Computed values

Compound & Case & Functional & Remark & Binding energy (positive if bound) relative to interstitial H 5.3 Å into the amorphous Al2O3 (Fermi level at the VBM of β-Ga2O3) [eV] & Binding energy (positive if bound) relative to interstitial H 5.3 Å into the amorphous Al2O3 (Fermi level at mid-gap of β-Ga2O3) [eV] \\
\hline
H-decorated V_O near the interface between amorphous Al$_{2}$O$_{3}$ and the ($\bar{2}$01) face of β-Ga$_{2}$O$_{3}$ & 1.4 Å from interface 1 on the amorphous Al$_{2}$O$_{3}$ side & HSE06 & one site in one model; a lower structure may be missing; the passivant doesn't stay bonded at the defect; its depth differs with its charge; not checked against measurements & -0.17 & -0.17 \\